Computed values

Formula & Functional & Remark & Adsorption energy referenced to the isolated gas-phase atom (negative if bound) [eV] \\
\hline
Ta/Pt(111) (single adatom, 1.5% biaxial tensile strain) & RPBE & the same calculation in r2SCAN+rVV10 missed its lab check on metal adatoms; the program warned about an electronic state & -7.714 \\
single Re atom adsorbed on Cu(110) & PBEsol & the same calculation in r2SCAN+rVV10 missed its lab check on metal adatoms; the adatom is metastable, as it's lower once it enters or rearranges the surface; functionals disagree on its spin & -4.600 \\
single Cl atom adsorbed on W(211) & r²SCAN+rVV10 & not checked against measurements; the program warned about an electronic state; the slab's magnetism may be an artefact & -4.992 \\
a single Ti adatom on Al(110) & r²SCAN+rVV10 & this method missed its lab check on metal adatoms; the adatom is metastable, as it's lower once it enters or rearranges the surface & -4.088 \\